Compound & Symmetry & Case & Method & Remark & Surface energy [J m⁻²] \\
\hline
PbSe & P63/mmc & (10-10) surface, 10.9 Å film & r²SCAN & - & 0.3 \\
HfTi2SiO8 & Imm2 & (010) surface, 9.7 Å film & GGA-PBEsol & - & 0.9 \\
(010)-oriented Sc$_{3}$As$_{2}$ surface & Pnma & 5.8 Å thin film & r²SCAN+D3(BJ) & doubtful: it includes the strain energy of another functional's geometry & 1.8 \\
(001)-oriented CaLa$_{5}$Au$_{6}$ surface & Immm & 15.7 Å thin film & optB88-vdW & doubtful: it includes the strain energy of another functional's geometry & 1.0 \\
Rb2RuI6 & Fm-3m & (111) surface, 6.4 Å film & MACE-MPA-0 (machine-learned potential) & - & 0.0 \\
(10$\bar{1}$0)-oriented ZrCoZn surface & P$\bar{6}$2m & 11.7 Å thin film & GGA-PBEsol & - & 2.1 \\
Fe4Pd4Ni5 & I4/m & (100) surface, 14.0 Å film & AM05 & doubtful: it includes the strain energy of another functional's geometry & 2.4 \\
(110)-oriented Ag$_{2}$SnTiS$_{4}$ surface & Pmn2$_{1}$ & 10.5 Å thin film & LDA & doubtful: it includes the strain energy of another functional's geometry & 0.2 \\